Calculations on Tl5Ca3Cl12 (P-62m, no. 189) with r2SCAN+rVV10 yield a plasma frequency ωp of 1.13 eV, a square root of the mean-square Fermi velocity of 2.47 ×10⁵ m/s, a bulk resistivity × electron mean free path of 98.4 ×10⁻¹⁶ Ω m², a smallest principal plasma frequency of 0.64 eV, a maximum plasma frequency of 1.73 eV and a resistivity scaling figure of merit ρλ for the best axis of 44.0 ×10⁻¹⁶ Ω m². Calculations on MnRu4Al3 (P4/mmm, no. 123) with DFT (r2SCAN) yield a plasma frequency ωp of 4.20 eV, a square root of the mean-square Fermi velocity of 4.01 ×10⁵ m/s, a bulk resistivity × electron mean free path of 12.6 ×10⁻¹⁶ Ω m², a smallest principal plasma frequency of 4.10 eV, a maximum plasma frequency of 4.24 eV and a resistivity scaling figure of merit ρλ for the best axis of 12.0 ×10⁻¹⁶ Ω m². With DFT (r2SCAN), we obtain for CaIrGa2Al2 (Pmma, no. 51) a plasma frequency ωp of 3.81 eV, a square root of the mean-square Fermi velocity of 6.92 ×10⁵ m/s, a bulk resistivity × electron mean free path of 24.9 ×10⁻¹⁶ Ω m², a smallest principal plasma frequency of 3.20 eV, a maximum plasma frequency of 4.63 eV and a resistivity scaling figure of merit ρλ for the best axis of 17.9 ×10⁻¹⁶ Ω m². With DFT (r2SCAN), we obtain for MoMnNi2P4 (Pmm2, no. 25) a plasma frequency ωp of 2.28 eV, a square root of the mean-square Fermi velocity of 3.02 ×10⁵ m/s, a bulk resistivity × electron mean free path of 30.2 ×10⁻¹⁶ Ω m², a smallest principal plasma frequency of 1.94 eV, a maximum plasma frequency of 2.79 eV and a resistivity scaling figure of merit ρλ for the best axis of 20.2 ×10⁻¹⁶ Ω m². Calculations on Ca2NiRh4As3 (P-4m2) with DFT (r2SCAN) yield a plasma frequency ωp of 3.02 eV, a square root of the mean-square Fermi velocity of 3.54 ×10⁵ m/s, a bulk resistivity × electron mean free path of 20.6 ×10⁻¹⁶ Ω m², a smallest principal plasma frequency of 2.66 eV, a maximum plasma frequency of 3.19 eV and a resistivity scaling figure of merit ρλ for the best axis of 18.4 ×10⁻¹⁶ Ω m². Calculations on Nb3Mo2Ir (Cmmm, no. 65) with DFT (r2SCAN) yield a plasma frequency ωp of 4.85 eV, a square root of the mean-square Fermi velocity of 5.87 ×10⁵ m/s, a bulk resistivity × electron mean free path of 13.0 ×10⁻¹⁶ Ω m², a smallest principal plasma frequency of 4.51 eV, a maximum plasma frequency of 5.03 eV and a resistivity scaling figure of merit ρλ for the best axis of 11.8 ×10⁻¹⁶ Ω m². With DFT (r2SCAN), we obtain for Rh5CuIn4 (P4/mmm, no. 123) a plasma frequency ωp of 3.75 eV, a square root of the mean-square Fermi velocity of 4.55 ×10⁵ m/s, a bulk resistivity × electron mean free path of 18.5 ×10⁻¹⁶ Ω m², a smallest principal plasma frequency of 2.87 eV, a maximum plasma frequency of 4.13 eV and a resistivity scaling figure of merit ρλ for the best axis of 15.3 ×10⁻¹⁶ Ω m². With DFT (r2SCAN), we obtain for Ni2Pt3Ag (P4/mmm) a plasma frequency ωp of 6.18 eV, a square root of the mean-square Fermi velocity of 5.03 ×10⁵ m/s, a bulk resistivity × electron mean free path of 8.31 ×10⁻¹⁶ Ω m², a smallest principal plasma frequency of 4.95 eV, a maximum plasma frequency of 6.71 eV and a resistivity scaling figure of merit ρλ for the best axis of 7.06 ×10⁻¹⁶ Ω m². With DFT (r2SCAN), we obtain for ScRu2SiC (Cmcm) a plasma frequency ωp of 3.32 eV, a square root of the mean-square Fermi velocity of 3.40 ×10⁵ m/s, a bulk resistivity × electron mean free path of 16.3 ×10⁻¹⁶ Ω m², a smallest principal plasma frequency of 3.07 eV, a maximum plasma frequency of 3.58 eV and a resistivity scaling figure of merit ρλ for the best axis of 14.0 ×10⁻¹⁶ Ω m². Calculations on CuAu8Al2 (P-1) with DFT (r2SCAN) yield a plasma frequency ωp of 5.64 eV, a square root of the mean-square Fermi velocity of 8.93 ×10⁵ m/s, a bulk resistivity × electron mean free path of 14.6 ×10⁻¹⁶ Ω m², a smallest principal plasma frequency of 5.27 eV, a maximum plasma frequency of 6.01 eV and a resistivity scaling figure of merit ρλ for the best axis of 13.2 ×10⁻¹⁶ Ω m². Calculations on Li2AuBi (F-43m) with DFT (r2SCAN) yield a plasma frequency ωp of 3.56 eV, a square root of the mean-square Fermi velocity of 9.84 ×10⁵ m/s and a bulk resistivity × electron mean free path of 38.8 ×10⁻¹⁶ Ω m². With DFT (r2SCAN), we obtain for MnPt6Sn (P4/mmm, no. 123) a plasma frequency ωp of 4.46 eV, a square root of the mean-square Fermi velocity of 4.07 ×10⁵ m/s, a bulk resistivity × electron mean free path of 11.1 ×10⁻¹⁶ Ω m², a smallest principal plasma frequency of 4.32 eV, a maximum plasma frequency of 4.53 eV and a resistivity scaling figure of merit ρλ for the best axis of 11.0 ×10⁻¹⁶ Ω m². With DFT (r2SCAN), we obtain for La4Ir2Sn3Ge2 (C2/m, no. 12) a plasma frequency ωp of 2.65 eV, a square root of the mean-square Fermi velocity of 3.43 ×10⁵ m/s, a bulk resistivity × electron mean free path of 25.6 ×10⁻¹⁶ Ω m², a smallest principal plasma frequency of 1.53 eV, a maximum plasma frequency of 3.29 eV and a resistivity scaling figure of merit ρλ for the best axis of 17.5 ×10⁻¹⁶ Ω m². Calculations on Ti5PtZn4 (P4/mmm, no. 123) with DFT (r2SCAN) yield a plasma frequency ωp of 2.33 eV, a square root of the mean-square Fermi velocity of 2.71 ×10⁵ m/s, a bulk resistivity × electron mean free path of 27.9 ×10⁻¹⁶ Ω m², a smallest principal plasma frequency of 1.80 eV, a maximum plasma frequency of 2.56 eV and a resistivity scaling figure of merit ρλ for the best axis of 24.4 ×10⁻¹⁶ Ω m². With r2SCAN+rVV10, we obtain for SrCa5Bi6 (P2/m) a plasma frequency ωp of 3.82 eV, a square root of the mean-square Fermi velocity of 7.95 ×10⁵ m/s, a bulk resistivity × electron mean free path of 28.6 ×10⁻¹⁶ Ω m², a smallest principal plasma frequency of 2.37 eV, a maximum plasma frequency of 5.53 eV and a resistivity scaling figure of merit ρλ for the best axis of 14.1 ×10⁻¹⁶ Ω m². Calculations on Sr6GaSi2 (Immm, no. 71) with DFT (r2SCAN) yield a plasma frequency ωp of 1.90 eV, a square root of the mean-square Fermi velocity of 2.73 ×10⁵ m/s, a bulk resistivity × electron mean free path of 51.8 ×10⁻¹⁶ Ω m², a smallest principal plasma frequency of 0.79 eV, a maximum plasma frequency of 2.62 eV and a resistivity scaling figure of merit ρλ for the best axis of 37.0 ×10⁻¹⁶ Ω m².